First-principles data

cubic BaSrScSbO$_6$ (F$\bar{4}$3m)
functional: r²SCAN
maximum zone-centre phonon frequency ω$_{max}$ of the modelled cell: 784.1 1/cm

HfCdGa2 (C2/m)
functional: PET-OMat-S (machine-learned potential)
maximum zone-centre phonon frequency ω$_{max}$ of the modelled cell: 184.4 1/cm

orthorhombic Rb$_2$PdTe$_2$ (Immm)
functional: SG4
maximum zone-centre phonon frequency ω$_{max}$ of the modelled cell: 203.4 1/cm

K2PdS2 (Cmc21)
functional: r²SCAN
maximum zone-centre phonon frequency ω$_{max}$ of the modelled cell: 324.1 1/cm

tetragonal NbMoV$_2$C$_2$ (P4mm)
functional: SevenNet-0 (machine-learned potential)
maximum zone-centre phonon frequency ω$_{max}$ of the modelled cell: 685.9 1/cm

GaPS3Se (P1, #1)
functional: GGA-PBEsol
maximum zone-centre phonon frequency ω$_{max}$ of the modelled cell: 553.6 1/cm

Sc3Rh3Fe2CoCd3 (Imm2)
functional: PET-OMat-S (machine-learned potential)
maximum zone-centre phonon frequency ω$_{max}$ of the modelled cell: 219.4 1/cm
mixing energy relative to ScRhFeCd and ScRhCoCd in the F$\bar{4}$3m structure: -0.316 meV per atom

cubic BaSnO3 (Pm-3m)
functional: rVV10
maximum zone-centre phonon frequency ω$_{max}$ of the modelled cell: 703.0 1/cm